Within DFT-r2SCAN, La6MgIn5 in Cmmm is found to have an electrons per atom (filled shells, In 5p) of 2.0 and a band centre from the Fermi level (filled shells, In 5p) of -1.38 eV.

Within DFT-r2SCAN, Mg2CuN in Cmcm is found to have an electrons per atom (filled shells, Cu 3d) of 9.9, a band centre from the Fermi level (filled shells, Cu 3d) of -3.01 eV, an electrons per atom (filled shells, N 2p) of 5.0 and a band centre from the Fermi level (filled shells, N 2p) of -3.12 eV.